Calculated properties

[r2SCAN+rVV10] Hf2 O1 Zr1 in Cc, (110) slab: surface energy σ = 2.3 J m-2
[r²SCAN] Ba1 O6 Ta2 in P-31m, (10-12) slab: surface energy σ = 0.7 J m-2
[r²SCAN] Cs1 O2 Sc1 in Fd-3m, (110) slab (remark: perhaps lowered by a distortion): surface energy σ = 0.8 J m-2
[r2SCAN+rVV10] Pd3Se2 in R32, (11-23) surface: surface energy σ = 0.9 J m-2
[r2SCAN+rVV10] ordered HgTe0.5S0.5 in Cm, (30-1) slab: surface energy σ = 0.3 J m-2
[r²SCAN] Ag1 Pt4 in R-3m, (0001) slab: surface energy σ = 1.4 J m-2
[r²SCAN] Al1 Ho2 Si2 in Immm, (031) slab: surface energy σ = 1.4 J m-2
[r²SCAN] B1 Cs1 S2 in Immm, (110) slab: surface energy σ = 0.0 J m-2